Simulation summary

compound	space group	theory	result
CrP2O7	P2_1, monoclinic	PBE+U	magnetic moment per atom 0.2 μB/atom
MgInSe2I	P2/m	PBEsol	cell volume per atom 28 Å³ per atom